Within SCAN, WV3O8 (P2/m) is found to have a net spin moment of 0.3 μB/atom. Within TM, Ir3WO8 (Immm) is found to have a net spin moment of 0.0 μB/atom. Fe3Pt2PdNi2 (Pmmm) was studied in PBEsol, where its net spin moment equals 1.4 μB/atom. CrFCl2 (Immm) (-1% biaxial strain in the (001) plane) was studied in rev-vdW-DF2, where its net spin moment equals 0.8 μB/atom.